DFT results

We ran r2SCAN on r2SCAN+rVV10 geometries on a t-Hf<sub>0.5</sub>Zr<sub>0.5</sub>O<sub>2</sub> (100) slab in vacuum (P42/nmc, 8 cation layers) (indexed on a 3.6 × 3.6 × 5.2 Å cell, Hf and Zr in alternate planes, with 1 × (3 O replaced by 2 N) on each face per 37 Å² cell) (remark: not checked against measurements; it may have no barrier to the lower form; only metastable) and found that its surface energy σ (mean of both faces, relative to the crystal and free NH3 and H2O at 0 K) is 3.56 J/m^2, its relative energy (references: monoclinic P21/c bulk, free NH<sub>3</sub> and free H<sub>2</sub>O, 0 K) is 1142.9 meV per cation and its absolute value of the vacuum-level discontinuity across the film is 0.23 eV. When a free-standing (210) film of 4 cation layers cut from brookite (Pbca) TiO2 (indexed on a 9.2 × 5.4 × 5.1 Å cell, with 7 H2O taken up on each face per 73 Å² cell) is calculated with LDA on r2SCAN+rVV10 geometries (remark: the same calculation in r2SCAN+rVV10 missed its lab check), the surface energy σ (mean of both faces, relative to the crystal and free H2O at 0 K) is -1.03 J/m^2 and the integral adsorption energy per H<sub>2</sub>O, starting from the uncovered film (negative for exothermic uptake) is -1.298 eV.